Computed values

## Mg5TeSe4 (Immm), -1% biaxial strain in the (100) plane
PBEsol results
harmonic average of the effective mass of holes over crystal directions: 0.432 m0
strain energy: 1.841 meV/atom
average in-plane normal stress (+ tensile, − compressive): -1.353 GPa

## Ag1 Li1 Si2 (P-6m2)
PBEsol results
V/N: 30 Å3/atom